Calculated properties

ordered CdS0.25Te0.75 in No. 156 by DFT (r2SCAN) (remark: without LO-TO splitting) → top zone-centre optical mode 267 1/cm
PtS2Cl6 in No. 2 by rVV10 → V/N 25 Å³/atom
InAl2P2N in Imm2 by DFT (r2SCAN) (remark: doubtful) → directionally averaged hole effective mass (harmonic mean) 0.331 m0
CuAuSr2As2 in No. 187 by SCAN → formation energy from the elements -1.0 eV atom⁻¹